r2SCAN+rVV10 gives the added Mo atom (originally bonded to 4 Mo) carrying 3 CO on Mo(110) with an adatom (1.75 nm² cell) (remark: a state may be metastable; a structure isn't fully relaxed) a length of the Mo atom's shortest bond to the surface of 2.68 Å and a number of the Mo atom's remaining bonds to the surface of 3.